DFT results

ZrCo3B3C (P63/m) / GGA-PBE / lattice constant a: 7.176 Å / lattice constant c: 3.244 Å
tetragonal TaHfC$_2$ (P4/mmm, #123), 5 GPa / PET-OMAD-S (machine-learned potential) / lowest optical phonon at the zone centre (negative if imaginary): 156.2 cm⁻¹
C49 hafnium digermanide, (001) in-plane biaxial strain of -1% / GGA-PBEsol / computed band gap: 0.00 eV [lab value: unstrained HfGe2 (Cmcm): band gap = 0 eV (a metal, no gap)]
rhombohedral GaInN$_2$ (R3m, #160), -1% uniaxial strain parallel to [0001] / GGA-PBEsol / lattice constant a: 3.359 Å / lattice constant c: 16.38 Å / density: 6.616 g/cm³ / mean distance to the nearest neighbour: 1.987 Å / shortest distance from In to its first shell of neighbours: 2.103 Å / longest distance from In to its first shell of neighbours: 2.157 Å